## CTeZr₂ (R3m, rhombohedral)
r2SCAN meta-GGA results
shortest Zr–C distance: 2.33 Å
shortest Zr–Te distance: 2.95 Å

## HO₄STl (P2₁/c, monoclinic)
r2SCAN+rVV10 results
shortest H–O distance: 1.02 Å
shortest S–O distance: 1.44 Å
shortest Tl–O distance: 2.78 Å

## Ba₃Bi₃Sn₂ (C2/m, monoclinic)
r2SCAN+rVV10 results
Sn–Sn nearest-neighbor distance: 2.96 Å
shortest Sn–Bi distance: 2.99 Å
Bi–Bi nearest-neighbor distance: 3.45 Å
shortest Ba–Sn distance: 3.53 Å
shortest Ba–Bi distance: 3.55 Å

## AgCuF₈Ni₂ (Cmmm, orthorhombic)
r2SCAN+U results
shortest Cu–F distance: 1.95 Å
shortest Ni–F distance: 1.98 Å
shortest Ag–F distance: 2.13 Å

## RhTeY₃ (P2₁/m, monoclinic)
r2SCAN+rVV10 results
shortest Y–Rh distance: 2.80 Å
shortest Y–Te distance: 3.09 Å

## Fe₃Ir₄W (C2/m, monoclinic)
r2SCAN meta-GGA results
shortest Fe–Ir distance: 2.63 Å
shortest W–Ir distance: 2.65 Å

## CuLa₃O₂S₃ (Pnma, orthorhombic)
r2SCAN meta-GGA results
shortest Cu–S distance: 2.30 Å
shortest La–O distance: 2.31 Å

## MnPt₈Zn₂ (C2/m, monoclinic)
r2SCAN meta-GGA results
shortest Pt–Zn distance: 2.66 Å
shortest Mn–Pt distance: 2.70 Å

## IrLa₂O₅ (I4/m, tetragonal)
r2SCAN meta-GGA results
shortest Ir–O distance: 1.92 Å
shortest La–O distance: 2.40 Å

## C₁₂H₂₂N₁₀O₈ (P1̄, triclinic)
r2SCAN+rVV10 results
shortest H–O distance: 0.98 Å
shortest H–N distance: 1.03 Å
shortest C–H distance: 1.09 Å
shortest O–N distance: 1.24 Å
N–N nearest-neighbor distance: 1.27 Å
shortest C–N distance: 1.35 Å

## Ga₃La₂Rh₄Zn (P4̄m2, tetragonal)
r2SCAN meta-GGA results
shortest Rh–Ga distance: 2.49 Å
shortest Rh–Zn distance: 2.52 Å
shortest La–Rh distance: 3.24 Å

## AsAuMg (F4̄3m, cubic)
r2SCAN meta-GGA results
shortest Au–As distance: 2.69 Å
shortest Mg–Au distance: 2.69 Å

## MoW₃ (Cmmm, orthorhombic)
r2SCAN meta-GGA results
shortest W–Mo distance: 2.74 Å
W–W nearest-neighbor distance: 2.74 Å

## Ag₃Br₆Gd (C2, monoclinic)
r2SCAN+rVV10 results
shortest Ag–Br distance: 2.81 Å
shortest Gd–Br distance: 2.83 Å

## Ag₂SrZn (Pnma, orthorhombic)
r2SCAN meta-GGA results
shortest Ag–Zn distance: 2.69 Å
shortest Sr–Zn distance: 3.20 Å

## SmCuO2 (R-3m)
r2SCAN meta-GGA results
shortest Cu–O distance: 1.80 Å
shortest Sm–O distance: 2.35 Å

## LiCuRuF6 (Pc)
r2SCAN meta-GGA results
shortest Ru–F distance: 1.94 Å
shortest Li–F distance: 1.95 Å
shortest Cu–F distance: 1.96 Å

## AcAgBr₅Cs (C2/c, monoclinic)
r2SCAN+rVV10 results
shortest Ag–Br distance: 2.69 Å
shortest Ac–Br distance: 3.01 Å
shortest Cs–Br distance: 3.52 Å

## Pt₂Sn (I4/mmm, tetragonal)
r2SCAN meta-GGA results
shortest Pt–Sn distance: 2.71 Å

## Li3TlIn2O6 (C2/m)
r2SCAN meta-GGA results
shortest Li–O distance: 2.15 Å
shortest In–O distance: 2.19 Å
shortest Tl–O distance: 2.28 Å

## CrSe₄V (P2/m, monoclinic)
r2SCAN+rVV10 results
shortest Cr–Se distance: 2.48 Å
shortest V–Se distance: 2.48 Å

## Zr3IrCu2 (Cmmm)
r2SCAN meta-GGA results
shortest Zr–Cu distance: 2.76 Å
shortest Zr–Ir distance: 2.80 Å

## Ce₂HoK₃S₆ (C2/m, monoclinic)
r2SCAN+rVV10 results
shortest Ho–S distance: 2.76 Å
shortest Ce–S distance: 2.86 Å
shortest K–S distance: 3.17 Å

## SrPbHf2O6 (Imm2)
r2SCAN meta-GGA results
shortest Hf–O distance: 2.08 Å
shortest Sr–O distance: 2.50 Å
shortest Pb–O distance: 2.59 Å

## MoO₆Sr₂V (I4/mmm, tetragonal)
r2SCAN+U results
shortest Mo–O distance: 1.92 Å
shortest V–O distance: 1.95 Å
shortest Sr–O distance: 2.78 Å

## F₄KMnRb (I4mm, tetragonal)
r2SCAN+U results
shortest Mn–F distance: 2.10 Å
shortest Rb–F distance: 2.68 Å
shortest K–F distance: 2.69 Å

## Br₅ISr₃ (Cmmm, orthorhombic)
r2SCAN+rVV10 results
shortest Sr–Br distance: 3.01 Å
shortest Sr–I distance: 3.22 Å

## GdNi₂O₄ (C2/c, monoclinic)
r2SCAN+U results
shortest Ni–O distance: 1.79 Å
shortest Gd–O distance: 2.32 Å

## LaPd₂Zn₅ (Immm, orthorhombic)
r2SCAN meta-GGA results
shortest Pd–Zn distance: 2.48 Å
shortest La–Pd distance: 3.11 Å

## K₃O₈SnTl₃ (R3̄m, rhombohedral)
r2SCAN meta-GGA results
shortest Sn–O distance: 2.11 Å
shortest Tl–O distance: 2.27 Å
shortest K–O distance: 2.73 Å

## C₁₂H₁₁N₃O₃ (P1̄, triclinic)
r2SCAN+rVV10 results
shortest C–H distance: 1.08 Å
shortest C–O distance: 1.23 Å
shortest O–N distance: 1.23 Å
shortest C–N distance: 1.31 Å
C–C nearest-neighbor distance: 1.37 Å

## Mo₆VW (P4/mmm, tetragonal)
r2SCAN meta-GGA results
Mo–Mo nearest-neighbor distance: 2.70 Å
shortest V–Mo distance: 2.70 Å
shortest W–Mo distance: 2.72 Å